DFT results

MgLa₂Zn₃Al₄ intermetallic (P4̄m2, #115)
functional: HSE06 hybrid DFT
DOS within ~0.2 eV of EF: 0.246 states/eV per atom
Hill shear modulus: 48.29 GPa
Young's modulus (Voigt–Reuss–Hill average): 117.1 GPa
elastic stiffness constant C11: 122.2 GPa
elastic stiffness constant C12: 30.57 GPa
elastic stiffness constant C13: 49.17 GPa

Ni₂Pt₇ intermetallic (Fmmm, #69)
functional: SCAN+rVV10
DOS within ~0.2 eV of EF: 0.926 states/eV per atom
spin polarization near EF: -28.58 %
largest local magnetic moment (spin contribution): 1.103 μ_B

LaPt₄AuGa₂ intermetallic (R3̄m, #166)
functional: r2SCAN meta-GGA
DOS within ~0.2 eV of EF: 0.430 states/eV per atom

vanadium cobalt palladium nitride (VCo₂PdN) (P4/mmm, #123)
functional: r2SCAN meta-GGA
DOS within ~0.2 eV of EF: 0.714 states/eV per atom
spin polarization near EF: 5.00 %
largest local magnetic moment (spin contribution): 1.667 μ_B

Nb₂SSe₃ (P3m1, #156)
functional: rev-vdW-DF2
DOS within ~0.2 eV of EF: 0.963 states/eV per atom
Hill shear modulus: 19.30 GPa
Young's modulus (Voigt–Reuss–Hill average): 50.91 GPa
elastic stiffness constant C11: 148.9 GPa
elastic stiffness constant C12: 51.57 GPa
elastic stiffness constant C13: 11.61 GPa

2H-niobium disulfide (P6₃/mmc, #194), -1% axial strain in the [112̄0] direction
functional: rMGGAC
DOS within ~0.2 eV of EF: 0.879 states/eV per atom

Ga₂Al₂Se₃Te₃ (P2/m, #10)
functional: HSE06+D3(BJ)
DOS within ~0.2 eV of EF: 0.138 states/eV per atom

Ti₃Mo₄ intermetallic (I4/mmm, #139)
functional: DFT (PBEsol)
DOS within ~0.2 eV of EF: 1.350 states/eV per atom

Ni3Te4 (C2/m)
functional: DFT (PBEsol)
DOS within ~0.2 eV of EF: 0.560 states/eV per atom

A15 AuNb₃
functional: rSCAN
DOS within ~0.2 eV of EF: 1.436 states/eV per atom

silver iodide (AgI₄) (C2/m, #12)
functional: PBEsol+D3
remark: doubtful: the average over energy may be far from the value at the Fermi level itself, and can even change the other way
DOS within ~0.2 eV of EF: 0.586 states/eV per atom

W₆PtAl intermetallic (Pm3̄, #200)
functional: r2SCAN meta-GGA
remark: doubtful
DOS within ~0.2 eV of EF: 0.346 states/eV per atom